DFT results

With PBEsol, we obtain for BaGa₂ (space group P6/mmm) (with the lattice vectors of CaGa₂) a mean Fermi velocity of 2.902 10⁵ m/s.